Simulation summary

Task: estimate the HSE06+D3(BJ) result for C₁₀H₁₀Cl₄N₂Pt (C2/m, monoclinic) (pressure: 6 GPa).
Answer: computed bandgap energy 2.16 eV

Task: estimate the PET-OMat-S (machine-learned potential) result for Zr8Fe2InGa5 (I4/mmm) (remark: doubtful: it relaxed to a cell whose proportions differ from the given one's by over 8%).
Answer: lowest zone-centre optic mode frequency (negative when imaginary) 47.82 cm^-1

Task: estimate the HSE12 result for La₄CoBi₂ (I4/mmm, tetragonal).
Answer: density of electronic states g(E) within roughly 0.2 eV on either side of the Fermi level 0.590 states/eV per atom

Q: What does HSE06 give for Pb₂Cr₃As₂O₂ (I4̄m2, tetragonal) ((001)-plane biaxial strain: -3%) (remark: doubtful: it relaxed to a cell whose proportions differ from the given one's by over 8%)?
A: The density of electronic states g(E) within roughly 0.2 eV on either side of the Fermi level is 0.241 states/eV per atom, the spin polarization ratio near the Fermi energy is 36.51 %, the highest spin moment of any atom is 3.615 Bohr magnetons, the E(ε) − E(0) is 12.65 meV/atom and the average in-plane stress (tensile positive) is -4.268 GPa.